DFT results

LAK on r2SCAN geometries predicts that a Zn atom (neighbours O at 1.97, 1.98 and 1.99 Å; nearest metal Ga at 2.89 Å; 1.79 Å from the defect) at an O vacancy holding one H (charge 0; as H on metal; the missing O was bonded to 1 Ga and 2 Zn; nearest metals Ga at 1.7 Å, Zn at 1.8 Å, Zn at 1.8 Å, In at 3.1 Å and Zn at 3.5 Å) in InGaZnO<sub>4</sub> in a low-density amorphous state at 5.24 g/cm³ (remark: not checked against measurements; a learned potential made the glass; it may ionize in a larger cell; the isotropic part lacks core polarization; this form is never the stable one in HSE06) has an isotropic ⁶⁷Zn hyperfine coupling of 280 MHz, a principal ⁶⁷Zn hyperfine value (smallest in size) of 271 MHz, a principal ⁶⁷Zn hyperfine value (middle in size) of 272 MHz and a principal ⁶⁷Zn hyperfine value (largest in size) of 298 MHz.
r²SCAN predicts that a Zn atom (neighbours O at 1.93, 1.97 and 2.03 Å; nearest metal Zn at 2.78 Å; 1.8 Å from the defect) at an O vacancy (charge +1; the missing O was bonded to 4 Zn; nearest metals Zn at 1.8 Å, Zn at 2.2 Å, Zn at 2.2 Å, Zn at 2.5 Å and Zn at 3.3 Å) in amorphous Ga-Zn oxide (Ga:Zn = 1:2) (remark: not checked against measurements; a learned potential made the glass; it may ionize in a larger cell; the isotropic part lacks core polarization; this form is never the stable one in HSE06) has an isotropic ⁶⁷Zn hyperfine coupling of 197 MHz, a principal ⁶⁷Zn hyperfine value (smallest in size) of 190 MHz, a principal ⁶⁷Zn hyperfine value (middle in size) of 194 MHz and a principal ⁶⁷Zn hyperfine value (largest in size) of 206 MHz.
LAK on r2SCAN geometries gives a Zn atom (neighbours O at 1.87, 1.94, 2.04 and 2.28 Å; nearest metal Zn at 2.84 Å; 3.22 Å from the defect) at an O vacancy (charge +1; the missing O was bonded to 1 Ga and 2 Zn; nearest metals Ga at 1.5 Å, Zn at 2.1 Å, Zn at 2.2 Å, Ga at 2.9 Å and Ga at 3.2 Å) in gallium zinc oxide (amorphous, 1 Ga per 1 Zn) (remark: not checked against measurements; a learned potential made the glass; the isotropic part lacks core polarization; this form is never the stable one in HSE06) an isotropic ⁶⁷Zn hyperfine coupling of 14.5 MHz, a principal ⁶⁷Zn hyperfine value (smallest in size) of 13.8 MHz, a principal ⁶⁷Zn hyperfine value (middle in size) of 14.2 MHz and a principal ⁶⁷Zn hyperfine value (largest in size) of 15.6 MHz.
LAK on r2SCAN geometries predicts that a Zn atom (neighbours O at 1.90, 1.96 and 2.06 Å; nearest metal Zn at 2.65 Å; 1.83 Å from the defect) with the most spin in its sphere at an O vacancy (charge +1; the missing O was bonded to 4 Zn; nearest metals Zn at 1.8 Å, Zn at 1.9 Å, Zn at 2.0 Å, Zn at 2.4 Å and Zn at 3.1 Å) in gallium zinc oxide (amorphous, 1 Ga per 5 Zn) (remark: not checked against measurements; a learned potential made the glass; the isotropic part lacks core polarization; this form is never the stable one in HSE06) has an isotropic ⁶⁷Zn hyperfine coupling of 281 MHz, a principal ⁶⁷Zn hyperfine value (smallest in size) of 266 MHz, a principal ⁶⁷Zn hyperfine value (middle in size) of 271 MHz and a principal ⁶⁷Zn hyperfine value (largest in size) of 304 MHz.